First-principles data

With r2SCAN+D3(BJ), we obtain for Na2MgZrTe4 [P2/m] a hole conductivity effective mass (directional harmonic mean) of 0.331 m₀.

With optPBE-vdW, we obtain for Mg2SnGeO6 [R3] a hole conductivity effective mass (directional harmonic mean) of 1.967 m₀, a polycrystalline shear modulus in the Voigt-Reuss-Hill approximation of 84.39 GPa, a Young's modulus (Voigt–Reuss–Hill average) of 213.6 GPa, a highest zone-center phonon frequency of the computed cell of 635.7 cm⁻¹, a Hill-averaged Poisson ratio of 0.265 and a polycrystalline longitudinal sound velocity of 7.172 km s⁻¹.